First-principles data

reaction Ru(C6H6)* + O* → Ru* + cyclo[CH(O)CHCHCHCHCH]* on Ru(10-15) by harmonic transition-state theory on RPBE//rev-vdW-DF2 (remark: the saddle is only one stage's, and another may be higher; DFT didn't follow the whole path) => log10 of the forward rate coefficient in s⁻¹ per surface site at 200 °C, for unit coverages of the reactants -15.3, log10 of the forward rate coefficient in s⁻¹ per surface site at 300 °C, for unit coverages of the reactants -10.5, log10 of the forward rate coefficient in s⁻¹ per surface site at 400 °C, for unit coverages of the reactants -7.2, log10 of the backward rate constant in site⁻¹ s⁻¹ at 300 °C and unit coverages 6.0
CHCHCHCHCC* → CCHCHCHCC* + H* on Mo(111) by harmonic transition-state theory on RPBE//rev-vdW-DF2 => log10 of the rate constant of the forward reaction in s⁻¹ at 200 °C 10.7, log10 of the rate constant of the forward reaction in s⁻¹ at 300 °C 11.1, log10 of the rate constant of the forward reaction in s⁻¹ at 400 °C 11.3, log10 of the backward rate constant in site⁻¹ s⁻¹ at 300 °C and unit coverages 6.0
reaction Ir(MeCp)(chd)* → Ir(cyclo[CH2CHCHCHCHCH])(MeCp)* + H* on Ir(211), chd: 1,3-cyclohexadiene by harmonic transition-state theory on optB88-vdW//rev-vdW-DF2 (remark: the same calculation in rev-vdW-DF2 missed its lab check on barriers; DFT didn't follow the whole path) => log10 of the rate constant of the forward reaction in s⁻¹ at 200 °C 2.0, log10 of the rate constant of the forward reaction in s⁻¹ at 300 °C 3.8, log10 of the rate constant of the forward reaction in s⁻¹ at 400 °C 5.1, log10 of the reactive sticking probability at 300 °C 0.0
elementary step SiHN(CH3)2* → SiN(CH3)2* + H* on the Si-terminated (210) surface of HfSi (cell with b < c < a) by harmonic transition-state theory on rev-vdW-DF2 (remark: this method missed its lab check on barriers) => log10 of the rate constant of the forward reaction in s⁻¹ at 200 °C 7.8, log10 of the rate constant of the forward reaction in s⁻¹ at 300 °C 8.8, log10 of the rate constant of the forward reaction in s⁻¹ at 400 °C 9.5, log10 of the backward rate constant in site⁻¹ s⁻¹ at 300 °C and unit coverages 10.5
reaction Mo(N(CH3)2)N* → Mo(N(CH3)2)* + N* on Mo/N-terminated β-Mo2N(001) by harmonic transition-state theory on rev-vdW-DF2 (remark: this method missed its lab check on barriers) => log10 of the rate constant of the forward reaction in s⁻¹ at 200 °C 0.4, log10 of the rate constant of the forward reaction in s⁻¹ at 300 °C 2.6, log10 of the rate constant of the forward reaction in s⁻¹ at 400 °C 4.1, log10 of the backward rate constant in site⁻¹ s⁻¹ at 300 °C and unit coverages 6.4
reaction Cu(Cp)* → Cu* + (Cp)* on Al-terminated θ-CuAl2(001) by harmonic transition-state theory on r²SCAN+rVV10//rev-vdW-DF2 (remark: the same calculation in rev-vdW-DF2 missed its lab check on barriers; the saddle has no imaginary mode on a rigid slab; the surface itself rearranges) => log10 of the rate constant of the forward reaction in s⁻¹ at 200 °C 7.6, log10 of the rate constant of the forward reaction in s⁻¹ at 300 °C 8.4, log10 of the rate constant of the forward reaction in s⁻¹ at 400 °C 9.0
SiI3* → SiI2* + I* on Ru/Si-terminated RuSi(110) with the CsCl structure by harmonic transition-state theory on rev-vdW-DF2 (remark: this method missed its lab check on barriers) => log10 of the rate constant of the forward reaction in s⁻¹ at 200 °C 11.3, log10 of the rate constant of the forward reaction in s⁻¹ at 300 °C 11.6, log10 of the rate constant of the forward reaction in s⁻¹ at 400 °C 11.8, log10 of the backward rate constant in site⁻¹ s⁻¹ at 300 °C and unit coverages 11.2
CH3CH* → CH2CH* + H* on Co(0001) by harmonic transition-state theory on optB88-vdW//rev-vdW-DF2 (remark: the same calculation in rev-vdW-DF2 missed its lab check on barriers) => log10 of the rate constant of the forward reaction in s⁻¹ at 200 °C 8.5, log10 of the rate constant of the forward reaction in s⁻¹ at 300 °C 9.2, log10 of the rate constant of the forward reaction in s⁻¹ at 400 °C 9.7, log10 of the backward rate constant in site⁻¹ s⁻¹ at 300 °C and unit coverages 8.2